Calculated properties

Formula  Symmetry  System  Theory  Remark  Substitution energy [eV]
trigonal Ge₃Si  P3m1  Al_Si (site 2 of 2), 1 in every 8 substituted  LDA  doubtful: it includes the strain energy of another functional's geometry  0.15
trigonal Ga₂Al₂N₃P  P3m1  S_P, 1 in every 4 substituted  PBE  doubtful: it includes the strain energy of another functional's geometry  -0.19
trigonal ZrSnTe₄  P-3m1  In_Sn, 1 in every 4 substituted  MACE-MPA-0 (machine-learned potential)  doubtful: it includes the strain energy of another functional's geometry  -0.11
3R-calcium disilicide  R-3m  Ni_Si, 1-in-32 doping, with -1.2% equibiaxial strain parallel to (0001)  LDA  doubtful: it includes the strain energy of another functional's geometry  1.33
orthorhombic WMoO₆  Amm2  vanadium-for-Mo substitution, 1 in every 4 substituted  WC  doubtful: it includes the strain energy of another functional's geometry  0.52
trigonal CdZn₂O₃  P3m1  Ga_Cd, 1 in every 4 substituted  PBE  -  -1.98
hexagonal TaNb₂P₃  P-6m2  Hf_Nb, 1 in every 8 substituted  PBEsol  doubtful: it includes the strain energy of another functional's geometry  -0.07
B2 cobalt monosilicide  -  Fe_Co, 1 in every 16 substituted  PBE  -  -0.22
orthorhombic Ba₂Fe₄S₃Se₃  Amm2  Br_Se (4-fold site), 1 in every 6 substituted  PBE  doubtful: it includes the strain energy of another functional's geometry  0.78
Sb₄Se₃Te₃  -  Bi_Se (site 3 of 3) in a sheet, 1 in every 6 substituted  PET-OMat-S (machine-learned potential)  -  0.87
tetragonal LaIrGe₃  I4mm  In_Ge (5-fold site), 1 in every 15 substituted  PBE  -  0.77
orthorhombic Ca₃PbF₈  Cmmm  Cl_F (next to 3 Ca, 6 F and 1 Pb), 1 in every 16 substituted  PBE  -  2.95
hexagonal Al₃Ir  P6₃/mmc  Mo_Al, 1 in every 36 substituted  r2SCAN  -  0.09
tetragonal iron chromium sulfide (FeCr₂S₄)  I4₁/amd  Co_Cr, 1 in every 8 substituted  LDA  doubtful: it includes the strain energy of another functional's geometry  0.48
monoclinic Zr₄CN₃  P2/m  Se_N (site 1 of 3), 1 in every 12 substituted  PET-OMAD-S (machine-learned potential)  -  3.40
cubic TiFe  Pm-3m  Ru_Fe, 1 in every 16 substituted  r2SCAN  doubtful: it includes the strain energy of another functional's geometry  -1.05